Calculated properties

compound & space group & case & method & result \\
\hline
gallium(III) nitride & - & P-for-N substitution next to a F-for-N substitution, charge +2, Cs symmetry, local vibrational mode: the highest of 4, in a phonon gap & r2SCAN meta-GGA & kinetic energy fraction of the mode localized on a N atom near the defect 0.34; proportion of the vibrational mode's kinetic energy localised on the phosphorus of the defect 0.28; kinetic energy fraction of the mode localized on a Ga neighbor at 2.18 Å from the defect P 0.07; kinetic energy fraction of the mode localized on a Ga neighbor at 2.20 Å from the defect P 0.03; inclination to the c axis of the motion of the phosphorus atom in the defect 35 degrees \\
wurtzite AlN & P63mc & Mg on Al's site next to interstitial H, charge 0, Cs symmetry, local vibrational mode: the 3rd highest of 3, a bend or wag of H across its bond to N & r2SCAN meta-GGA & proportion of the vibrational mode's kinetic energy localised on the hydrogen of the defect 0.86; inclination to the c axis of the motion of the hydrogen atom in the defect 73 degrees \\
aluminum arsenide & - & O-for-As substitution, charge -1, Cs symmetry, local vibrational mode: the 6th highest of 8, in a phonon gap & r2SCAN meta-GGA & proportion of the vibrational mode's kinetic energy localised on the oxygen of the defect 0.43; modal KE fraction (nearby As, higher value of 2) 0.06; fractional contribution of a nearby arsenic atom to the kinetic energy of the mode (lesser of 2 such contributions) 0.06; fractional contribution to the mode's kinetic energy from the larger contributor of 2 aluminum atoms 1.85 Å from the defect's oxygen 0.04; proportion of the vibrational mode's kinetic energy carried by an Al neighbour 1.85 Å away from the O of the defect (lesser share of 2 such neighbours) 0.04; vibration angle of the defect's O atom from a ⟨110⟩ direction 5 degrees \\
2H-tungsten disulphide & P63/mmc, #194 & H interstitial defect next to a W vacancy, 2H polytype, at the measured lattice, charge -2, Cs symmetry, local vibrational mode: the highest of 3, mainly a stretch of S-H & r2SCAN meta-GGA & proportion of the vibrational mode's kinetic energy localised on the hydrogen of the defect 0.97; squared amplitude of the normalised mass-weighted eigenvector on one S atom at a distance of 1.35 Å from the defect H 0.03; inclination to the c axis of the motion of the hydrogen atom in the defect 42 degrees \\